DFT results

gaseous FeF(CO)4⁻ (singlet, anion of: tetracarbonylfluoroiron) was studied in ωB97X-D3(BJ), where its ∠(C–Fe–F)_max equals 180 deg.